* decomposition of adsorbed Al(CH3)2Cl to adsorbed Al(CH3)Cl and adsorbed CH3 on Al/Ru-terminated RuAl(110): rev-vdW-DF2 (remark: this method missed its lab check; it probably has a faster way to split) activation barrier from the adsorbed reactant 0.09 eV, energy of the transition state relative to the gas-phase reactant -1.85 eV
* reaction Ru(EtCp)(dmpd)* → Ru(CH3C(CH2)CHC(CH2)CH2)(EtCp)* + H* on Ru(10-15) precovered with 11.8 H per nm², 1.69 nm² cell, dmpd: 2,4-dimethylpentadienyl: optB88-vdW//rev-vdW-DF2 (remark: the same calculation in rev-vdW-DF2 missed its lab check on clean surfaces' barriers) activation barrier from the adsorbed reactant 0.91 eV, energy of the transition state relative to the gas-phase reactant -1.86 eV
* elementary step CH3C(CH)CH2* → CH3C(CH)CH* + H* on the Al/Cu-terminated θ-CuAl2(101) surface: optB88-vdW//rev-vdW-DF2 (remark: the same calculation in rev-vdW-DF2 missed its lab check; the surface itself rearranges) activation barrier from the adsorbed reactant 1.33 eV
* reaction ZrCp2Cl* → ZrCp2* + Cl* on Al-terminated D023-ZrAl3(110): RPBE//rev-vdW-DF2 (remark: the barrier may be far too high, as the path may not begin at the reactant's lowest pose) activation barrier from the adsorbed reactant 1.09 eV
* detachment of acac from BH2 in BH2OC(CH3)(CHC(CH3)(O))* on Ir(100), with both fragments remaining adsorbed, acac: acetylacetonate: RPBE//rev-vdW-DF2 (remark: a bond is so stretched that an adsorbate may be little more than its pieces; a lower, chelated state may have been missed; the barrier may be far too high, as the path may not begin at the reactant's lowest pose; a reactant or product has no intact minimum; further bonds break past the saddle) activation barrier from the adsorbed reactant 1.19 eV
* dissociation of adsorbed O2 into 2 adsorbed O on Rh(211) precovered with 1.7 hexafluoroacetylacetonate per nm², 1.78 nm² cell, hfac: hexafluoroacetylacetonate: RPBE//rev-vdW-DF2 (remark: the layer has a lower arrangement that the search missed; the search may have missed a lower arrangement of the layer) activation barrier from the adsorbed reactant 0.22 eV, reverse activation barrier from the separately adsorbed products 2.90 eV
* the reaction Hf(NH3)Cp2Cl2* → Hf(NH2)Cp2Cl2* + H* on Hf/N-terminated HfN(100): RPBE//rev-vdW-DF2 (remark: the barrier may be far too high, as the path may not begin at the reactant's lowest pose; only an estimate, as no saddle converged) activation barrier from the adsorbed reactant 0.92 eV
* reaction Mo(PhEt)2* → Mo(PhEt)* + PhEt* on Mo(110) precovered with 1.1 PhEt per nm², 1.75 nm² cell, PhEt: ethylbenzene: r²SCAN+rVV10//rev-vdW-DF2 (remark: the same calculation in rev-vdW-DF2 missed its lab check on clean surfaces' barriers; only an estimate, as no saddle converged) activation barrier from the adsorbed reactant 0.90 eV
* surface reaction SiH3F_ads → SiH3_ads + F_ads on NiSi(010) terminated by both Ni and Si atoms (axis convention b < a < c): RPBE//rev-vdW-DF2 activation barrier from the adsorbed reactant 0.75 eV, energy of the transition state relative to the gas-phase reactant 0.45 eV
* the reaction MoOCl* → MoO* + Cl* on Mo/Si-terminated tetragonal MoSi2(110): r²SCAN+rVV10//rev-vdW-DF2 (remark: the same calculation in rev-vdW-DF2 missed its lab check) activation barrier from the adsorbed reactant 2.00 eV
* the reaction Si2H6* → 2 SiH3* on Si-terminated C54-TiSi2(111) precovered with 3.9 (Cp) per nm², 1.82 nm² cell: RPBE//rev-vdW-DF2 (remark: the layer has a lower arrangement that the search missed; the reactant is unbound in this method, so this means little) activation barrier from the adsorbed reactant 1.79 eV
* CH3CC* → CH2CC* + H* on Al/Cu-terminated η2-CuAl(001) (axes b < c < a): r²SCAN+rVV10//rev-vdW-DF2 (remark: the same calculation in rev-vdW-DF2 missed its lab check) activation barrier from the adsorbed reactant 1.36 eV
* SiH2Cl2* → SiHCl2* + H* on the Si-terminated CoSi2(111) surface with 1.8 PF3/nm² preadsorbed, simulation cell of 1.12 nm² in the surface plane: rev-vdW-DF2 (remark: this method missed its lab check on clean surfaces' barriers) activation barrier from the adsorbed reactant 0.59 eV, reverse activation barrier from the separately adsorbed products 1.45 eV, energy of the transition state relative to the gas-phase reactant 0.16 eV
* reaction Sc(Me-amd)Cp2* → Sc(CH3NC(CH3)NCH2)Cp2* + H* on Al/Sc-terminated Al3Sc(111) precovered with 2.0 (Cp) per nm², 2.03 nm² cell, Me-amd: N,N'-dimethylacetamidinate: RPBE//rev-vdW-DF2 (remark: the reactant is unbound in this method, so this means little) activation barrier from the adsorbed reactant 1.34 eV